Simulation summary

When hydrogen replacing arsenic in Al4Sb3As (P-43m) (an ordered alloy) is calculated with r²SCAN+rVV10, the dNN(H–Al) at q = +2 is 1.61 angstrom, the H displacement from the ideal lattice site, charge state +2 is 0.86 angstrom, the dNN(H–Al) at q = 0 is 1.86 angstrom, the H displacement from the ideal lattice site, charge state 0 is 1.40 angstrom, the dNN(H–Al) at q = -1 is 1.65 angstrom and the H displacement from the ideal lattice site, charge state -1 is 1.28 angstrom.